DFT results

With PBEsol, we obtain for a neutral F interstitial in CsLiHgF6 (space group P312) (27-atom cell) (remark: doubtful: the cells may differ in a second way, such as a distortion that only some of them made, so their differences needn't come from the stated change) a density of states within about 0.4 eV of the Fermi level of 0.462 states/eV per atom. Calculations on a (001) slab of C7 Ta6 W1 (space group C2/m) (13.9 Å film) with HLE17 yield a work function of 4.6 eV. With HSE12, we obtain for a neutral rhodium vacancy (V_Rh) in Nb4 Rh1 (space group R-3m) (35-atom cell) a density of states within about 0.4 eV of the Fermi level of 0.577 states/eV per atom. With SevenNet-l3i5 (machine-learned potential), we obtain for neutral rhodium on the germanium site (Rh_Ge) in Ge1 La2 Rh3 (space group R-3m) (24-atom cell, from the pure elements) a defect formation energy of 0.9 eV. Calculations on a (001) slab of Ag1 Ru5 Y6 (space group Immm) (7.2 Å film) with r2SCAN yield a work function of 3.8 eV. With AM05, we obtain for Fe1 H6 Mg1 Rb2 (space group P-3m1) a volume of 15 Å³/atom. With r2SCAN, we obtain for a (100) slab of As1 Ca1 F1 Ru1 (space group P4/nmm) (8.1 Å film) a mean distance to the nearest neighbour of 2.337 Å, a distance between the film's outermost nuclei of 6.330 Å and a shortest distance between two atoms of 2.278 Å. Calculations on a (010) slab of Cs2 S4 Sr1 Zn2 (space group C2/m) (8.1 Å film) with PBEsol yield a mean distance to the nearest neighbour of 2.554 Å, a distance between the film's outermost nuclei of 6.335 Å and a shortest distance between two atoms of 2.142 Å. With r2SCAN+SOC, we obtain for a (001) slab of Au8 Sn1 (space group I4/mmm) (8.2 Å film) (remark: doubtful) a density of states within about 0.2 eV of the Fermi level of 0.265 states/eV per atom. Calculations on a neutral nickel vacancy (V_Ni) in Al12 Ni1 (space group Im-3) (52-atom cell) with BEEF-vdW yield a density of states within about 0.4 eV of the Fermi level of 0.401 states/eV per atom. With HSE06, we obtain for a neutral gallium vacancy (V_Ga) in Ga1 Pt2 Ti1 (space group Pmmn) (32-atom cell, from the pure elements) (remark: doubtful: it includes the strain energy of another functional's geometry) a defect formation energy of 1.5 eV. Calculations on Al substituting for Ge in PtNi3GeSi3 (space group R3) (1 in 4) with rev-vdW-DF2 (remark: doubtful: it includes the strain energy of another functional's geometry) yield a substitution energy of -1.7 eV. With HSE06, we obtain for neutral tellurium on the mercury site (Te_Hg) (site 3 of 3) in Cd3 Hg3 Mg1 Te7 (space group Cm) (42-atom cell, from the pure elements) (remark: doubtful: it includes the strain energy of another functional's geometry) a defect formation energy of 2.0 eV. Calculations on Cd2Sn2BiSb3 (space group C2) with r2SCAN yield a density of 6.022 g/cm³, a mean distance to the nearest neighbour of 2.835 Å, a lattice constant a of 14.65 Å, a lattice constant b of 6.577 Å, a lattice constant c of 6.644 Å and a β of the conventional cell of 116.8 °. With r2SCAN, we obtain for a (010) slab of Sb4 Se1 Te5 (space group Imm2) (12.3 Å film) (remark: doubtful: it includes the strain energy of another functional's geometry) a surface energy of -0.2 J/m2. With PET-MAD-S 1.6 (machine-learned potential), we obtain for Cu1 Ga1 Ge1 (space group F-43m) a volume of 16 Å³/atom. Calculations on a rhodium atom occupying a cadmium lattice site (Rh_Cd) in cinnabar-type CdTe (1 in 12) with LDA (remark: doubtful) yield a net spin moment of the cell of 0.270 μB and a largest spin moment on one atom of 0.092 μB. With HSE06, we obtain for Cs2UI6 (space group Fm-3m) (remark: doubtful) a density of states within about 0.4 eV of the Fermi level of 0.467 states/eV per atom and a spin polarisation near the Fermi level of 100 %. Calculations on a (110) slab of Ir2 Mg1 Y3 (space group P4/mmm) (9.8 Å film) with HSE03 yield a density of states within about 0.2 eV of the Fermi level of 0.628 states/eV per atom. With LDA, we obtain for an antimony atom occupying an indium lattice site (Sb_In) in In1 Ni3 (space group Pm-3m) (1 in 8) (remark: doubtful: the average over energy may be far from the value at the Fermi level itself, and can even change the other way) a spin polarisation near the Fermi level of -18.57 %. Calculations on Cd2 Hf3 Mg1 N6 (space group P31m) with SevenNet-l3i5 (machine-learned potential) yield an energy of formation of -1.0 eV/atom. Calculations on a (11-20) slab of In3 Te1 (space group R-3m) (6.2 Å film) with PET-MAD-S 1.6 (machine-learned potential) yield a surface energy of 0.3 J/m2. With PBEsol, we obtain for La5 Ru1 Te4 (space group I4/m) a volume of 32 Å³/atom. With AM05, we obtain for a neutral hydrogen interstitial defect (Hᵢ) in Al1 Ca1 F6 In1 (space group P312) (27-atom cell) a net spin moment of the cell of 1 μB and a largest spin moment on one atom of 0.579 μB. With PET-OMAD-S (machine-learned potential), we obtain for a phosphorus atom occupying a nitrogen lattice site (P_N) in Bi1 Cs1 N1 (space group C2/m) (1 in 8) a substitution energy of 0.7 eV. With PBEsol, we obtain for Au1 Cl6 Cs2 Cu1 (space group I4/mmm) (remark: without LO-TO splitting) a top optical phonon of 374 cm-1. With SevenNet-l3i5 (machine-learned potential), we obtain for Bi2 Ca1 Cd1 P2 Sr4 (space group P4/mmm) a bulk modulus of 43 GPa. Calculations on Al2 S1 Se2 (space group Imm2) with rMS-RPBEl yield a hole mass (harmonic mean over directions) of 1.301 m_e. Calculations on O substituting for F in LiNbF6 (space group R-3) (16.7% O) with PBE0@PBE (remark: doubtful) yield a calculated widest gap near the Fermi level of 3.666 eV. With HSEsol, we obtain for a (110) slab of Ga4 O8 Si1 (space group C2/m) (8.5 Å film) an ionization energy of 8.5 eV. With PBEsol, we obtain for a neutral fluorine interstitial (Fᵢ) in Cr1 F6 Li1 Sr1 (space group P312) (27-atom cell, from the pure elements) a defect formation energy of -1.0 eV. Calculations on N1 Zn1 Zr2 (space group Cmcm) with PET-MAD-S 1.6 (machine-learned potential) yield a lowest optical phonon at the zone centre (negative if imaginary) of 103.2 cm⁻¹.